Simulation summary

Task: estimate the r2SCAN result for epsilon′-iron monohydride.
Answer: V/N 7 Å³/atom

Q: What does r2SCAN+U give for CaMg₃₀CrO₃₂ (P4/mmm, No. 123)?
A: The V/N is 10 Å³/atom.